{"compound": "α-cristobalite SiO2(101) with 4.9 single silanols per nm²", "system": "reaction O-GaMe2* + N2O → O-GaMe(OMe)* + N2 (oxidant's insertion; following O-H* + GaMe3 → O-GaMe2* + CH4; the grafted Ga is bonded to one O and one OH of the surface), 1.63 nm² cell", "method": "transition-state theory on HSE06-D3(BJ)//r2SCAN+rVV10", "remark": "not checked against measurements", "log_10 r for barrier crossing from the gas phase (r in s⁻¹ per unoccupied site, p = 1 Torr, T = 100 °C)": -24.7, "log_10 r for barrier crossing from the gas phase (r in s⁻¹ per unoccupied site, p = 1 Torr, T = 200 °C)": -18.8, "log_10 r for barrier crossing from the gas phase (r in s⁻¹ per unoccupied site, p = 1 Torr, T = 300 °C)": -15.0, "log_10 r for barrier crossing from the gas phase (r in s⁻¹ per unoccupied site, p = 1 Torr, T = 400 °C)": -12.3, "log10 of the rate constant (s⁻¹) for reaction from the adsorbed state at 100 °C": -18.0, "log10 of the rate constant (s⁻¹) for reaction from the adsorbed state at 200 °C": -11.5}
{"compound": "Ge(100)-(2×1), with one F on each dimer atom", "system": "etch step (*Ge)2GeF2 + HCl(g) → (*Ge)GeClF2 + *GeH (HCl breaking the Ge-Ge back bond; once the site has reacted with 1 F2), 1.28 nm² cell", "method": "transition-state theory on HSE06-D3(BJ)//r2SCAN+rVV10 with a ωB97M-V cluster correction", "remark": "r2SCAN+rVV10 missed its lab check on barriers", "common logarithm of the rate in s⁻¹ per empty site for crossing the barrier from the gas at 1 Torr and 25 °C": -25.6, "common logarithm of the rate in s⁻¹ per empty site for crossing the barrier from the gas at 1 Torr and 250 °C": -13.5, "common logarithm of the rate in s⁻¹ per empty site for crossing the barrier from the gas at 1 Torr and 600 °C": -6.9, "log10 of the rate constant in s⁻¹ for reaction from the adsorbed state at 25 °C": -20.0, "log10 of the rate constant in s⁻¹ for reaction from the adsorbed state at 250 °C": -6.0, "log10 of the rate constant in s⁻¹ for reaction from the adsorbed state at 600 °C": 1.5}
{"compound": "slab of Si(111) in which every first-layer atom is bonded to one OH", "system": "etch step (*Si)3Si(OH) + HCl(g) → (*Si)2SiCl(OH) + *SiH (HCl breaking the Si-Si back bond), 1.15 nm² cell", "method": "transition-state theory on RPBE//r2SCAN+rVV10", "remark": "r2SCAN+rVV10 missed its lab check on barriers; a higher saddle may lie on the way; a lower path may exist; the saddle covers only a later part of the step", "common logarithm of the rate in s⁻¹ per empty site for crossing the barrier from the gas at 1 Torr and 25 °C": -23.7, "common logarithm of the rate in s⁻¹ per empty site for crossing the barrier from the gas at 1 Torr and 250 °C": -12.5, "common logarithm of the rate in s⁻¹ per empty site for crossing the barrier from the gas at 1 Torr and 600 °C": -6.4}
{"compound": "amorphous Si₃N₄ functionalized with NH₂ (4.3/nm²) and NH (4.3/nm²)", "system": "etch step (*N)3SiF + HCl(g) → (*N)2SiClF + *NH (HCl breaking the Si-N back bond), at the Si that starts bonded to F at 1.61, N at 1.74, N at 1.74 and N at 1.75 Å, whose 1.74 Å bond breaks, 1.16 nm² cell", "method": "transition-state theory on RPBE//r2SCAN+rVV10", "remark": "r2SCAN+rVV10 missed its lab check on barriers; a higher saddle may lie on the way; its edge-sharing tetrahedra may be unusually reactive; one patch of a glass that a learned potential made; one site of one small amorphous model; the saddle covers only a later part of the step; the surface is metastable, as it has a lower form", "common logarithm of the rate in s⁻¹ per empty site for crossing the barrier from the gas at 1 Torr and 250 °C": -16.1, "common logarithm of the rate in s⁻¹ per empty site for crossing the barrier from the gas at 1 Torr and 600 °C": -8.7}